Computed values

PET-OMat-S (machine-learned potential) gives In1 N8 Sc7 [R-3m] (remark: without LO-TO splitting) a highest optical phonon frequency at Γ of 632 cm-1.

PET-MAD-S 1.6 (machine-learned potential) gives GaB4N3As2 [R3m] a B_0 of 188 GPa.

revPBE+D3(BJ) gives Cl6 Cs2 In1 Li1 [P4/mmm] a formation energy of -1.79 eV per atom.

GGA-PBE gives K4CoBi2 [C2221] an atomic volume of 40.6 Å³/atom.

PET-OMat-S (machine-learned potential) gives manganese gallium nitride [Pm-3m] a min. optical phonon freq. at Γ (imag. as negative) of 148.1 cm-1.

PBE+D3(BJ) predicts that Pt3 S2 Se4 [R3] ((0001) in-plane biaxial strain of +2%) has a length of lattice vector a of 6.549 Å, a c of 13.95 Å, a ρ of 9.283 g/cm³, a ⟨d_NN⟩ of 2.482 Å, a minimum first-shell distance around Pt of 2.448 Å and a distance from Pt to its farthest first-shell neighbor of 2.542 Å.

GGA-PBEsol predicts that RhAgCu [P3m1] has a formation energy of 0.15 eV per atom.

B3PW91 gives Ge2 Si1 [C2/m] ((001) in-plane biaxial strain of +1%) a calculated E_g of 1.30 eV.

GFN1-xTB (tight binding) predicts that platinous sulfide [P4₂/mmc] (remark: doubtful: it relaxed to a cell whose proportions differ from the given one's by over 8%; without LO-TO splitting) has a highest optical phonon frequency at Γ of 370 cm-1.

PBE+D3(BJ) predicts that Ga2TeSe [P3m1] (+1.6% biaxial strain in the (0001) plane) (remark: without LO-TO splitting) has a highest optical phonon frequency at Γ of 287 cm-1.

r²SCAN predicts that As6 B1 Ga1 In4 [Cm] has a length of lattice vector a of 18.23 Å, a unit-cell edge length b of 4.094 Å, a c of 8.176 Å, a ρ of 5.526 g/cm³, a ⟨d_NN⟩ of 2.434 Å and an angle between the a and c axes of the conventional cell of 103.0 deg.

PET-MAD-S 1.6 (machine-learned potential) gives tungsten(VI) sulfide [Pm-3m] an atomic volume of 25.3 Å³/atom.